Simulation summary

AlZnSr3 (Cmcm, orthorhombic)
functional: r²SCAN+rVV10
width of hyperbolic range: 0.00 eV
mean interband ε2 from 800 to 2500 nm: 33

K3USb3Se8 (R-3m)
functional: r²SCAN+rVV10
volume: 30.7 Å³/atom